DFT results

When tetragonal HfMo2Al4 [I4/mmm] is calculated with r²SCAN, the B0 is 161 GPa.

We ran LDA on tetragonal SrGdBi [I4/mmm] and found that its B0 is 42 GPa.

When tetragonal In2SnS [I-42d] is calculated with r²SCAN+rVV10, the B0 is 46 GPa.

When orthorhombic ScNi12B6 [Cmc21] is calculated with PBEsol, the B0 is 210 GPa.

When W8Cr [I4/mmm] is calculated with r²SCAN, the B0 is 312 GPa.

When tetragonal DyFeSi [P4/nmm] is calculated with r²SCAN, the B0 is 95 GPa.

When monoclinic K6Si2O7 [P21/c] is calculated with r²SCAN+rVV10, the B0 is 49 GPa.

When orthorhombic InAl2P3 [Imm2] is calculated with r²SCAN, the B0 is 83 GPa.

When stannite Cu2CdSnSe4 [I-42m] is calculated with r²SCAN+rVV10, the B0 is 64 GPa.

We ran r²SCAN on orthorhombic BaSrAg3 [Cmcm] and found that its B0 is 33 GPa.

We ran r²SCAN+rVV10 on Mg2CdTeSe2 [Cmc21] and found that its B0 is 47 GPa.

When orthorhombic magnesium thioaluminate [Pnma] is calculated with r²SCAN, the B0 is 71 GPa.

When orthorhombic CuPtAsSe2 [Cmc21] is calculated with r²SCAN+rVV10, the B0 is 111 GPa.

We ran r²SCAN on Na3SmCl6 [R3] and found that its B0 is 23 GPa.

When Cd2AsCl2 [P21/c] is calculated with r²SCAN+rVV10, the B0 is 40 GPa.

When PtSeS [P3m1] is calculated with r²SCAN+rVV10, the B0 is 49 GPa.

When α-boron is calculated with r²SCAN, the B0 is 215 GPa. Experiment gives B (β-rhombohedral (R-105), R-3m) a bulk modulus of 185 GPa (neutron diffraction).

We ran r²SCAN on orthorhombic Ca2HfO4 [Pbam] and found that its B0 is 137 GPa.

We ran r²SCAN on Ti2CO [R-3m] and found that its B0 is 239 GPa.

When monoclinic In7Ga8Al16CrO48 [C2] is calculated with r²SCAN, the B0 is 124 GPa.

When cubic YCu6O8 [Fm-3m] is calculated with r²SCAN, the B0 is 144 GPa.

We ran r²SCAN on cubic Pd13Te3 [Fd-3m] and found that its B0 is 148 GPa.

We ran r²SCAN on monoclinic BiTeO4 [Cc] and found that its B0 is 81 GPa.

When orthorhombic BaCrN2 [Cmce] is calculated with r²SCAN, the B0 is 89 GPa.

We ran r²SCAN+rVV10 on hexagonal Y2InSe [P63/mmc] and found that its B0 is 69 GPa.

We ran r²SCAN on orthorhombic Bi2ZnO5 [Pbca] and found that its B0 is 107 GPa.

When monoclinic Mn3Ga2O8 [C2/m] is calculated with r²SCAN, the B0 is 134 GPa.

We ran r²SCAN+rVV10 on tetragonal Ba3PtO4 [I4/mmm] and found that its B0 is 96 GPa.

When rhombohedral La2Fe2Co15 [R-3m] is calculated with r²SCAN, the B0 is 134 GPa.

We ran r²SCAN on monoclinic ScHf5N5 [C2/m] and found that its B0 is 240 GPa.

We ran r²SCAN on tetragonal zinc thiogallate [P-42m] and found that its B0 is 58 GPa.

When triclinic ZnIn2SeS3 [P1] is calculated with r²SCAN+rVV10, the B0 is 41 GPa.